Calculated properties

crystal; symmetry; system; functional; remark; result
Cd2HgZn3S6; Pm; Cl_S center (site 4 of 6), 8.33% Cl; r2SCAN meta-GGA; -; "lattice constant a 6.889 angstrom; unit cell dimension b 3.977 angstrom; unit cell dimension c 10.03 angstrom; ⟨d⟩ from the doped site to its 4 NNs 2.688 angstrom; lattice volume change on a per-atom basis 2.081 %"
Zn3TeS2; Cmc21; -; PET-OMAD-S (machine-learned potential); -; "polycrystalline shear modulus in the Voigt-Reuss-Hill approximation 30.10 GPa; isotropic Young's modulus in the Voigt–Reuss–Hill (VRH) scheme 78.17 GPa; highest Γ-point phonon frequency of the simulation cell 316.2 cm⁻¹; energy of mixing ΔE_mix (reference states: ZnTe and ZnS, both in space group P63mc) 29.72 meV/atom; Hill-averaged Poisson ratio 0.298; v_L (polycrystal) 4.611 km s⁻¹"
Y6RuRh5; Cmmm; -; r2SCAN meta-GGA; -; enthalpy of formation -0.81 eV atom⁻¹
MgCu2Zn3O6; P31m; -; r²SCAN+D3(BJ); -; enthalpy of formation -1.43 eV atom⁻¹
La2NiGa8; Cmmm; Al substituting for Ga (site 2 of 3), 1 in 24; DFT (PBEsol); -; D(E) averaged from about 0.4 eV below to about 0.4 eV above E_F 0.422 states/eV per atom
FeAl5; P21/m; neutral V_Al center (site 4 of 4), 36-atom cell; HSE06 hybrid DFT; -; D(E) averaged from about 0.4 eV below to about 0.4 eV above E_F 0.261 states/eV per atom
SrCaCu2P2; P-3m1; -; DFT (PBEsol); -; min. optical phonon freq. at Γ (imag. as negative) 100.4 cm⁻¹
Al2BPAs2; P3m1; Cd_Al center (next to 3 As and 1 P), 1 in 8; r2SCAN meta-GGA; -; energy of substitution 1.83 eV
Ag2Al; C2/c; (100) surface, 14.2 Å film; r2SCAN meta-GGA; -; surface energy σ 1.07 J m⁻²
CaInF6; -; (001) film, about 13 Å thick; r2SCAN meta-GGA; -; workfunction 10.06 eV
LaPd4Se2; P42/mnm; K_La center, 1 in 4; SCAN+rVV10; doubtful: it includes the strain energy of another functional's geometry; energy of substitution 2.67 eV
Ag2Ga2TeSe3; P1; -; PET-OMat-S (machine-learned potential); -; "polycrystalline shear modulus in the Voigt-Reuss-Hill approximation 12.26 GPa; isotropic Young's modulus in the Voigt–Reuss–Hill (VRH) scheme 32.09 GPa; highest Γ-point phonon frequency of the simulation cell 250.5 cm⁻¹; Hill-averaged Poisson ratio 0.308; v_L (polycrystal) 2.839 km s⁻¹; transverse elastic wave velocity in the polycrystal 1.495 km s⁻¹"
Ti3C2N(010); Immm; 8.5 Å film; DFT (PBEsol); -; workfunction 3.83 eV
Ni3Cu2Al; P-3; neutral V_Al center, 36-atom cell; r2SCAN meta-GGA; -; "D(E) averaged from about 0.4 eV below to about 0.4 eV above E_F 0.754 states/eV per atom; electron spin polarization in an energy window around E_F -41.97 %; net magnetic moment of the simulation cell (spin only) 5.25 μB; maximum spin magnetic moment on a single atom 0.440 μB"
ordered Mg1.5Zn1.5La; R3m; neutral La_Mg center (next to 4 La, 4 Mg and 6 Zn), 32-atom cell, from the pure elements; r2SCAN meta-GGA; -; formation enthalpy 1.06 eV
AsSe2; -; neutral As vacancy in a sheet, 30-atom cell; HSE06 hybrid DFT; doubtful: the k-mesh, or the interpolation on it, may be too coarse; "calculated largest spacing between adjacent energy levels near the Fermi level 1.247 eV; net magnetic moment of the simulation cell (spin only) 1 μB; maximum spin magnetic moment on a single atom 0.196 μB"
CrCu8(001); I4/mmm; 5.4 Å film; HSE06 hybrid DFT; doubtful: it includes the strain energy of another functional's geometry; surface energy σ 1.37 J m⁻²
B8 AlP; -; Ti_Al center, 1 in 18; mBEEF; doubtful: it includes the strain energy of another functional's geometry; energy of substitution -1.19 eV
AgIn6Au5Sn3; P1; -; HSE06 hybrid DFT; -; D(E) averaged from about 0.4 eV below to about 0.4 eV above E_F 0.307 states/eV per atom
In2SSeTe; -; neutral Se_Te center in a sheet, 35-atom cell; DFT-LDA; -; calculated E_LUMO − E_HOMO 0.000 eV
Nb2MoCu; P4/mmm; neutral Cu-on-Nb antisite, 32-atom cell; r2SCAN meta-GGA; -; "average outward breathing displacement of the defect's nearest neighbours -0.038 angstrom; max. displacement of host atoms 0.081 angstrom"
Ta2NbMo3; P4/mmm; neutral V_Ta center, 24-atom cell, from the pure elements; N12; -; formation enthalpy 4.98 eV
KBrF6(11-20); R-3m; 3.8 Å film; r²SCAN+rVV10; -; surface energy σ 0.18 J m⁻²
Ga3N2P; P31m; (10-10) surface, 5.1 Å film; GAM; -; conduction band minimum below the vacuum level 4.42 eV